Calculations on reacted Hf(NEt2)4 (turned into C16H41HfN4 (with H from the slab, on O)) on (-111)-oriented monoclinic HfO2 after surface hydroxylation (2.3 × 10¹⁴ terminal and 2.3 × 10¹⁴ bridging OH groups/cm²) (coverage 0.57 per nm²) with r2SCAN on r2SCAN+rVV10 geometries (remark: other products may be lower) yield a vacuum level (VL) shift due to the adsorbate, referenced to the adsorbate-free surface of -0.39 eV.
Calculations on an In atom (with a share of the trapped electrons; neighbours O at 2.15 and 2.55 Å; H at 2.34 Å; nearest metal Zn at 2.95 Å; 2.34 Å from the defect) at an O vacancy with one H 3.7 Å away (charge -1; as H on metal; the missing O was bonded to 1 In, 1 Ga and 1 Zn; the metals nearest to the vacant site are In at 2.2 Å, In at 2.6 Å, Ga at 3.3 Å, Zn at 3.6 Å and Ga at 3.8 Å) in amorphous InGaZnO_x (In/Ga/Zn molar ratio 2/1/1) with r²SCAN (remark: a learned potential made the glass; it may ionize in a larger cell; metals trap two of the electrons, and in HSE06 such forms are almost never as stable as charge +1; includes a lasting rearrangement of the glass) yield a change in atomic-sphere s occupancy Δns (same atom, with the defect minus without) of 0.42.
Calculations on the reaction Sc* + F* + NH3(g) → Sc(NH2)* + HF(g) at a top Sc atom (originally bonded to 5 F) on ScF3(100) at its fivefold site (1.62 nm² cell) with ωB97M-V//r2SCAN+rVV10 (remark: not checked against measurements; includes a rearrangement of the surface) yield a reaction energy of the ligand uptake step of 0.91 eV.
Calculations on a single Os adatom on clean RuAl(110) with RPBE (remark: the same calculation in r2SCAN+rVV10 missed its lab check on metal adatoms) yield an adsorption energy relative to the free atom (negative = bound) of -5.428 eV.